r2SCAN+rVV10 run on clean, 2×1-reconstructed (001) face of silicon, band of the bend of SiH bonded to C and two Si (mixed with the C-Si stretch of SiH3 bonded to C; skeletal bend at C bonded to four Si; the higher in wavenumber of 2 such; one mode per cell) at the reacting site after the step SiH4(g) → SiH3* + H* (at the two atoms of one dimer (bare Si and bare C)), simulation cell of 2.4 nm² (remark: the structure has an imaginary mode, so may not be a minimum; the product may have lower forms) finished: harmonic wavenumber = 791 cm-1
PBEsol run on alpha-cristobalite SiO2 (101) surface carrying 4.9 × 10¹⁴ single silanols/cm², band of the antisymmetric C-H stretch of CH3 bonded to Ga (4 modes per cell) at the reacting site after the step O-H* + GaMe3 → O-GaMe2* + CH4, simulation cell of 1.6 nm² (remark: such values missed their lab check in r2SCAN+rVV10; the product may have lower forms) finished: harmonic wavenumber (intensity-weighted mean) = 3054 cm-1